DFT results

W2SiGe (space group P2/m) by optB88-vdW (remark: doubtful: it includes the strain energy of another functional's geometry) => enthalpy of formation 0.43 eV per atom
Ba2Pt2SnSbGe4 (space group Amm2) by DFT-r2SCAN => frequency of the lowest Γ-point optical mode (negative values denote imaginary frequencies) 65.13 cm^-1
Sc2BiSe (space group R-3m) by DFT-r2SCAN => density of states within about 0.2 eV of the Fermi energy 0.516 states/eV per atom, average Fermi velocity 4.381 10⁵ m/s
Zn3CdAs4P4 (space group P1) by DFT-HSE06 => enthalpy of formation -0.17 eV per atom
YGaSe2 (space group R-3m) by r²SCAN50 => calculated band gap 3.19 eV
Cu3TaS3Te (space group R3m), +2.25% shear, axes [0001] and [1-100] by evGW0@PBEsol (remark: doubtful: the step to a band edge, which was taken from another method's bands, may not hold here) => calculated lowest direct bandgap 3.103 eV
SrMg2Sb2 (space group I4/mmm) by SCAN => strong optical absorption onset E_onset at 10 μm⁻¹ 1.873 eV, R at 589 nm 45.15 %, real refractive index (589 nm) 4.696, extinction coefficient κ (λ = 589 nm) 1.343, real refractive index (193 nm) 0.747, extinction coefficient κ (λ = 193 nm) 2.104
YIr (space group P63/mmc), same cell size and shape as LaIr by PBEsol+U (remark: doubtful) => density of states within about 0.2 eV of the Fermi energy 0.959 states/eV per atom
SnPb3STeSe2 (space group Pmm2) by PET-OMat-S (machine-learned potential) (remark: without LO-TO splitting) => highest phonon wavenumber at q = 0 (without LO–TO splitting) 174 cm^-1
Sn3GeS2Se6 (space group P3m1), uniaxial strain ε = +1.2% along [1-100] by HSE06+D3(BJ) => calculated band gap 0.66 eV
Ba4Hf3O10 (space group I4/mmm), at 4 gigapascals by r²SCAN+D3(BJ) => mean atomic volume 15.0 Å^3/atom
Cs2KCuF6 (space group Fm-3m), (111) in-plane biaxial strain of -0.8% by DFT-PBEsol => mean atomic volume 17.6 Å^3/atom
CsK2Br3 (space group Immm), at 2 gigapascals by DFT-HSE06 => calculated lowest direct bandgap 5.781 eV
Mg2CdZnSe3S (space group Amm2) by DFT-HSE06 => calculated band gap 2.81 eV
LaMgAg2In2 (space group P-3m1), same cell size and shape as SrMgAg2In2 by DFT-PBEsol => density of states within about 0.2 eV of the Fermi energy 0.619 states/eV per atom, Drude ħω_p (rms average over x, y and z) 4.534 eV, in-plane Drude plasma frequency 4.746 eV, c-axis Drude plasma frequency 4.076 eV, (ρλ)_avg over directions 13.94 10⁻¹⁶ Ω m², ρ0λ within the basal plane 13.00 10⁻¹⁶ Ω m²
Mg4HgO5 (space group I4/m) by DFT-r2SCAN => mean atomic volume 10.5 Å^3/atom
NbV2RuN4 (space group P3m1) by PET-MAD-S 1.6 (machine-learned potential) => mean atomic volume 9.4 Å^3/atom
ZnHfSb (space group P4/nmm) by DFT-r2SCAN => a 4.306 Å, cell parameter along the c axis 6.812 Å, D_calc 9.614 g/cm3, mean nearest-neighbor separation 2.787 Å, average distance from Sb to its 9 nearest neighbors 2.991 Å
AlSb (space group F-43m), (001) in-plane biaxial strain of -1.2% by DFT-PBEsol => frequency of the lowest Γ-point optical mode (negative values denote imaginary frequencies) 315.4 cm^-1, directionally averaged lattice thermal conductivity κL at 300 K 40.06 W m-1 K-1, lattice thermal conductivity κ⊥ (normal to c) at 300 K 39.26 W m-1 K-1, c-axis κ_lat at 300 K 41.67 W m-1 K-1, directionally averaged lattice thermal conductivity at 300 K without isotope scattering 40.87 W m-1 K-1; vs observed: unstrained AlSb (F-43m): thermal conductivity = 0.56 W/(cm K), thermal conductivity = 0.57 W/(cm K) (300 K, lattice part); unstrained AlSb (cubic, F-43m): thermal conductivity = 0.57 W/(cm K) (300 K)
Mg2MnHf3Ir6 (space group Immm) by DFT (LDA) (remark: doubtful: it includes the strain energy of another functional's geometry) => enthalpy of formation -0.69 eV per atom
NaLiTe (space group F-43m) by DFT-PBEsol => frequency of the lowest Γ-point optical mode (negative values denote imaginary frequencies) 172.1 cm^-1, average electronic part of the relative permittivity 4.638, isotropically averaged refractive index n(λ → ∞) 2.154, refractive index difference ne − no 0.000
Sr2Zn4InGaGe2 (space group Amm2) by r²SCAN+SOC => density of states within about 0.2 eV of the Fermi energy 0.223 states/eV per atom
AgGaSTe (space group Cc) by DFT-PBEsol => polycrystalline shear wave velocity 1.871 km/s, Debye temperature ΘD from the average sound velocity 214.1 K
Zn5In2S8 (space group I-4m2) by r²SCAN+D3(BJ)-ATM => average electronic part of the relative permittivity 5.566, isotropically averaged refractive index n(λ → ∞) 2.359, refractive index difference ne − no 0.005